DFT results

Crystal  Symmetry  System  Functional  Theoretical minimum direct band gap [eV]
SnSi2C3  P3m1  (0001)-plane biaxial strain: -3%  PBEsol0  3.152